| formula | space group | functional | remark | net spin moment [μB/atom] | experimental value |
|---|---|---|---|---|---|
| B2 Mn1 | P6/mmm | LDA | not the ground state | 0.58 | saturation moment per atom 0.0633 μB (AlB2 type) |